DFT results

interstitial N near the interface of amorphous HfO2 on amorphous In3GaZn2O8, 0.6 Å into the amorphous In3GaZn2O8 from interface 2, bonded to 2 O at charge +3, bonded to 2 Hf + 1 In + 1 O at charge -1; HISS (remark: one site in one model; shallow levels aren't counted; includes a wider rearrangement of the stack; a more oxidized form may be more stable); energetically favored charge state with the Fermi level at the top of the valence band of amorphous In₃GaZn₂O₈: 3 e; q(E_F = E_CBM), a-In₃GaZn₂O₈: -1 e
near-interfacial V_O defect with one S atom added, a-Al₂O₃ on a-In₃GaZn₂O₈, distance from interface 1 into the amorphous Al₂O₃: 0.4 Å; DFT (r2SCAN) (remark: one site in one model; shallow levels aren't counted; the passivant doesn't stay bonded at the defect; a more oxidized form may be more stable; its depth differs with its charge); energetically favored charge state with the Fermi level at the top of the valence band of amorphous In₃GaZn₂O₈: 6 e